Simulation summary

a free-standing (10-10) film of 6 cation layers cut from wurtzite (P63mc) AlN (in-plane lattice relaxed, with areas as cut, bare) was studied in r²SCAN+rVV10 (remark: not checked against measurements), where its average bond length of 3-fold coordinated surface N equals 1.81 Å, its mean Bader charge of 3-coordinate nitrogen at the surface equals -2.33 e, its average bond length of 4-fold coordinated surface N equals 1.88 Å and its mean Bader charge of 4-coordinate nitrogen at the surface equals -2.43 e. Within r²SCAN+rVV10, a wurtzite GaN (101̄0) slab model (space group P63mc, 6 cation layers, no substrate) (under -2% biaxial strain, clean surfaces) (remark: not checked against measurements) is found to have an average bond length of 3-fold coordinated surface N of 1.86 Å, a mean Bader charge of 3-coordinate nitrogen at the surface of -1.54 e, an average bond length of 4-fold coordinated surface N of 1.92 Å and a mean Bader charge of 4-coordinate nitrogen at the surface of -1.60 e.